r2SCAN+rVV10 run on aniline adsorbed on fluorinated rutile TiO2(110), with 5.2 terminal F and 5.2 bridging F per nm², not dissociated, surface concentration 0.87E14 cm-2 (remark: not checked against measurements; the gap nearly closes, so it's sensitive to the cell and method; depends on the slab's thickness; the surface is metastable, as it has a lower form) finished: ΔE_ads (negative means binding) = -1.15 eV
rev-vdW-DF2//r2SCAN+rVV10 run on imidazole adsorbed on amorphous Si3N4 with 4.3 NH2 and 4.3 NH per nm², not dissociated, surface concentration 0.86E14 cm-2 (remark: not checked against measurements; one small patch, and a learned potential made the glass; the surface is metastable, as it has a lower form) finished: ΔE_ads (negative means binding) = -0.90 eV
RPBE-D3//r2SCAN+rVV10 run on WF6 adsorbate on a fluorinated wurtzite-type ZnO(10-10) slab, 11.9 F atoms/nm², not dissociated, surface concentration 0.75E14 cm-2 (remark: not checked against measurements; the surface is metastable, as it has a lower form; at best metastable, as a reacted form is lower in r2SCAN+rVV10; a bond of the surface opens) finished: ΔE_ads (negative means binding) = 0.64 eV
RPBE-D3//r2SCAN+rVV10 run on SiMe(NMe2)3 adsorbed on hydroxylated α-Al2O3(0001), with 15.3 bridging OH per nm², not dissociated, surface concentration 0.73E14 cm-2 (remark: not checked against measurements) finished: ΔE_ads (negative means binding) = -0.87 eV
r2SCAN+rVV10 run on HCOOH on mono-H-terminated Si(100)-(2×1), both dimer atoms carrying one H each, not dissociated, surface concentration 0.85E14 cm-2 (remark: not checked against measurements; at best metastable, as a reacted form is lower in r2SCAN+rVV10) finished: ΔE_ads (negative means binding) = -0.31 eV
rev-vdW-DF2 run on cyclic adsorbate cyclo[CH2CH2CH2CH2CH2CH2CHCH] on a Rh(111) slab (remark: this method missed its lab check) finished: binding energy to the surface (negative if bound) = -1.69 eV, E_form using CH4 gas and H2 gas as references = 5.17 eV
ωB97M-V//r2SCAN+rVV10 run on Zr(NMe2)4 adsorbed on hydroxylated monoclinic HfO2(-111), with 2.3 terminal OH, 2.3 bridging OH and 2.3 H2O per nm², coverage 0.76 per nm², intact (remark: not checked against measurements; at best metastable, as a reacted form is lower in r2SCAN+rVV10) finished: ΔE_ads (negative means binding) = -1.88 eV
RPBE-D3//r2SCAN+rVV10 run on AlMe2Cl adsorbed on amorphous SiO2 with 4.1 F per nm², coverage 0.69 per nm², intact (remark: not checked against measurements; one small patch, and a learned potential made the glass; counts from the monomer, though the vapour can be largely dimers; the surface is metastable, as it has a lower form; at best metastable, as a reacted form is lower in r2SCAN+rVV10) finished: ΔE_ads (negative means binding) = -0.48 eV
r2SCAN+rVV10 run on H2S/θ-TaN(0001), bare Ta termination, not dissociated, surface concentration 1.12E14 cm-2 (remark: this method missed its lab check; the surface is metastable, as it has a lower form; at best metastable, as a reacted form is lower in r2SCAN+rVV10) finished: ΔE_ads (negative means binding) = -1.82 eV
vdW-DF2 run on thiophene adsorbed on bare Co(0001), not dissociated, surface concentration 1.19E14 cm-2 (remark: the same calculation in r2SCAN+rVV10 missed its lab check; at best metastable, as a reacted form is lower in r2SCAN+rVV10) finished: ΔE_ads (negative means binding) = -0.26 eV
rev-vdW-DF2//r2SCAN+rVV10 run on O3 on GaN(0001) with 75% of top Ga sites capped by NH2 and 25% by NH3, not dissociated, surface concentration 0.95E14 cm-2 (remark: not checked against measurements; the slab has an unscreened polarization field; at best metastable, as a reacted form is lower in r2SCAN+rVV10) finished: ΔE_ads (negative means binding) = -0.45 eV
optB88-vdW//rev-vdW-DF2 run on HBr_ads on molybdenum (110) (remark: the same calculation in rev-vdW-DF2 missed its lab check) finished: binding energy to the surface (negative if bound) = -0.50 eV
r2SCAN+rVV10 run on BiMe3 adsorbed on bare Cu(111), not dissociated, surface concentration 1.14E14 cm-2 (remark: this method missed its lab check) finished: ΔE_ads (negative means binding) = -1.18 eV
rev-vdW-DF2 run on atomic Cl adsorbed on bare β-Mo2N(001), coverage 0.69 per nm² (remark: the same calculation in r2SCAN+rVV10 missed its lab check; the surface is metastable, as it has a lower form; a bond of the surface opens) finished: ΔE_ads (negative means binding) = -4.18 eV, ΔE_ads relative to ½ Cl2(g) = -2.76 eV
r2SCAN+rVV10 run on Cr(CO)6 adsorbed on TiN(111) with a full monolayer of NH at the next N lattice sites, not dissociated, surface concentration 1.08E14 cm-2 (remark: not checked against measurements; an idealized termination) finished: ΔE_ads (negative means binding) = -0.42 eV
ωB97M-V//r2SCAN+rVV10 run on ZrCl4 adsorbed at the bare (100) facet of MgO, not dissociated, surface concentration 0.71E14 cm-2 (remark: not checked against measurements; a bond of the surface opens) finished: ΔE_ads (negative means binding) = -2.56 eV